Calculated properties

Task: estimate the r²SCAN with half a core hole result for an O atom (neighbours Ga at 1.88 Å (which has 4 O), Ga at 1.93 Å (4 O), Ga at 1.94 Å (5 O); 2.36 Å from the defect) at an O vacancy (charge 0; the missing O was bonded to 3 Ga; nearest metals Ga at 1.5 Å, Ga at 1.6 Å, Ga at 2.1 Å, Ga at 3.2 Å and Ga at 3.4 Å) in glassy Ga$_2$O$_3$ (remark: such values missed their lab check; a learned potential made the glass).
Answer: shift of the onset of the O K-edge absorption (relative to the same atom without the defect) -0.60 eV and shift of the centroid of the O K-edge absorption (relative to the same atom without the defect) -0.19 eV

Task: estimate the r²SCAN with a full core hole result for an O atom (neighbours Zn at 1.92 Å (which has 4 O), Zn at 1.93 Å (4 O), In at 2.06 Å (5 O), Zn at 2.32 Å (4 O); 3.52 Å from the defect) at an O vacancy (charge +2; the missing O was bonded to 2 In and 1 Zn; nearest metals In at 2.4 Å, In at 2.4 Å, Zn at 2.7 Å, Zn at 3.0 Å and Zn at 3.4 Å) in amorphous In-Zn mixed oxide with a molar In-to-Zn ratio of 1:3 (remark: such values missed their lab check; a learned potential made the glass).
Answer: shift of the onset of the O K-edge absorption (relative to the same atom without the defect) -0.15 eV and shift of the centroid of the O K-edge absorption (relative to the same atom without the defect) 0.03 eV

Task: estimate the LAK with a full core hole on r²SCAN geometries result for an O atom (neighbours Ga at 1.82 Å (which has 4 O), Ga at 1.94 Å (4 O), Ga at 1.95 Å (4 O); 1.69 Å from the defect) at an O vacancy (charge +2; the missing O was bonded to 2 Ga and 1 Zn; nearest metals Ga at 1.9 Å, Ga at 2.1 Å, Zn at 2.5 Å, Ga at 3.4 Å and Ga at 3.5 Å) in amorphous Ga-Zn mixed oxide with a molar Ga-to-Zn ratio of 2:1 (remark: such values missed their lab check; a learned potential made the glass).
Answer: shift of the onset of the O K-edge absorption (relative to the same atom without the defect) 0.66 eV and shift of the centroid of the O K-edge absorption (relative to the same atom without the defect) -0.71 eV

Task: estimate the r²SCAN with half a core hole result for an O atom (of a hydroxyl; neighbours In at 2.19 Å (which has 6 O), In at 2.20 Å (6 O), In at 2.32 Å (5 O); H at 1.005 Å; 1.01 Å from the defect) at interstitial H (charge +1; as a hydroxyl; nearest metals Ga at 2.6 Å, Zn at 2.6 Å, In at 2.7 Å, In at 2.7 Å and In at 2.7 Å) in amorphous oxide with a metal composition of In:Ga:Zn = 2:3:1 (remark: such values missed their lab check; a learned potential made the glass; the structure isn't a minimum in HSE06; includes a lasting rearrangement of the glass).
Answer: shift of the onset of the O K-edge absorption (relative to the same atom without the defect) 1.84 eV and shift of the centroid of the O K-edge absorption (relative to the same atom without the defect) 1.48 eV

Task: estimate the r²SCAN with a full core hole result for an O atom (neighbours In at 2.15 Å (which has 5 O), In at 2.16 Å (6 O), In at 2.25 Å (4 O), In at 2.34 Å (5 O); 2.33 Å from the defect) at an O vacancy (charge 0; the missing O was bonded to 4 In; nearest metals In at 1.7 Å, In at 2.2 Å, In at 2.3 Å, In at 2.6 Å and In at 3.8 Å) in amorphous In2O3 (remark: such values missed their lab check; a learned potential made the glass; it may ionize in a larger cell; includes a lasting rearrangement of the glass).
Answer: shift of the onset of the O K-edge absorption (relative to the same atom without the defect) -0.51 eV and shift of the centroid of the O K-edge absorption (relative to the same atom without the defect) -0.38 eV

Task: estimate the LAK with a full core hole on r²SCAN geometries result for an O atom (neighbours Zn at 1.83 Å (which has 3 O), Zn at 1.89 Å (5 O), Zn at 1.94 Å (4 O); 3.22 Å from the defect) at an O vacancy (charge +2; the missing O was bonded to 4 Zn; nearest metals Zn at 2.3 Å, Zn at 2.7 Å, Zn at 2.8 Å, Zn at 3.4 Å and Zn at 3.7 Å) in amorphous Ga-Zn oxide (Ga:Zn = 1:5) (remark: such values missed their lab check; a learned potential made the glass).
Answer: shift of the onset of the O K-edge absorption (relative to the same atom without the defect) -0.99 eV and shift of the centroid of the O K-edge absorption (relative to the same atom without the defect) -0.23 eV

Task: estimate the LAK with a full core hole on r²SCAN geometries result for an O atom (neighbours Ga at 1.82 Å (which has 4 O), Ga at 1.85 Å (4 O), In at 2.15 Å (5 O); 3.75 Å from the defect) at an O vacancy (charge +2; the missing O was bonded to 1 In, 1 Ga and 2 Zn; nearest metals Zn at 1.9 Å, Ga at 2.2 Å, In at 2.6 Å, Zn at 2.7 Å and Zn at 3.0 Å) in underdense amorphous InGaZnO$_4$ of density 4.75 g/cm³ (remark: such values missed their lab check; a learned potential made the glass; includes a lasting rearrangement of the glass).
Answer: shift of the onset of the O K-edge absorption (relative to the same atom without the defect) -0.64 eV and shift of the centroid of the O K-edge absorption (relative to the same atom without the defect) 0.40 eV

Q: What does r²SCAN with a full core hole give for an O atom (neighbours Ga at 1.97 Å (which has 4 O), In at 2.17 Å (5 O), In at 2.22 Å (6 O), In at 2.24 Å (5 O); 2.65 Å from the defect) at an O vacancy (charge 0; the missing O was bonded to 4 In; nearest metals In at 1.8 Å, In at 1.9 Å, In at 2.4 Å, In at 2.5 Å and Ga at 3.5 Å) in amorphous In-Ga oxide (In:Ga = 2:1) (remark: such values missed their lab check; a learned potential made the glass)?
A: The shift of the onset of the O K-edge absorption (relative to the same atom without the defect) is -0.20 eV and the shift of the centroid of the O K-edge absorption (relative to the same atom without the defect) is -0.19 eV.

Q: What does r²SCAN with a full core hole give for an O atom (of a hydroxyl; neighbours Ga at 1.90 Å (which has 4 O), In at 2.61 Å (6 O); H at 0.984 Å; 0.98 Å from the defect) at interstitial H (charge +1; as a hydroxyl; nearest metals Ga at 2.4 Å, In at 2.6 Å, In at 2.7 Å, In at 2.8 Å and In at 3.1 Å) in amorphous oxide with a metal composition of In:Ga:Zn = 2:1:3 (remark: such values missed their lab check; a learned potential made the glass)?
A: The shift of the onset of the O K-edge absorption (relative to the same atom without the defect) is 1.77 eV and the shift of the centroid of the O K-edge absorption (relative to the same atom without the defect) is 1.02 eV.

Task: estimate the r²SCAN with a full core hole result for an O atom (neighbours Zn at 2.01 Å (which has 4 O), In at 2.11 Å (5 O), In at 2.20 Å (5 O), In at 2.32 Å (4 O); 3.29 Å from the defect) at an O vacancy (charge 0; the missing O was bonded to 3 In; nearest metals In at 1.4 Å, In at 2.1 Å, In at 2.4 Å, In at 3.3 Å and In at 3.3 Å) in amorphous In-Zn oxide (In:Zn = 2:1) (remark: such values missed their lab check; a learned potential made the glass).
Answer: shift of the onset of the O K-edge absorption (relative to the same atom without the defect) -0.17 eV and shift of the centroid of the O K-edge absorption (relative to the same atom without the defect) 0.13 eV

Q: What does r²SCAN with half a core hole give for an O atom (neighbours Ga at 1.81 Å (which has 4 O), In at 2.14 Å (6 O), In at 2.21 Å (5 O); 3.12 Å from the defect) at an O vacancy (charge 0; the missing O was bonded to 1 In, 1 Ga and 2 Zn; nearest metals Ga at 1.7 Å, Zn at 2.0 Å, In at 2.4 Å, Zn at 2.5 Å and Ga at 3.2 Å) in amorphous oxide with a metal composition of In:Ga:Zn = 3:2:1 (remark: such values missed their lab check; a learned potential made the glass)?
A: The shift of the onset of the O K-edge absorption (relative to the same atom without the defect) is -0.64 eV and the shift of the centroid of the O K-edge absorption (relative to the same atom without the defect) is 0.10 eV.

Q: What does r²SCAN with a full core hole give for an O atom (neighbours Zn at 1.89 Å (which has 4 O), In at 2.19 Å (6 O), In at 2.21 Å (5 O), In at 2.27 Å (5 O); 3.0 Å from the defect) at an O vacancy (charge 0; the missing O was bonded to 3 In and 1 Zn; nearest metals In at 2.0 Å, In at 2.1 Å, Zn at 2.5 Å, In at 2.7 Å and Zn at 2.9 Å) in amorphous In-Ga-Zn oxide (In:Ga:Zn = 3:1:1) (remark: such values missed their lab check; a learned potential made the glass; it may ionize in a larger cell)?
A: The shift of the onset of the O K-edge absorption (relative to the same atom without the defect) is -0.84 eV and the shift of the centroid of the O K-edge absorption (relative to the same atom without the defect) is 0.05 eV.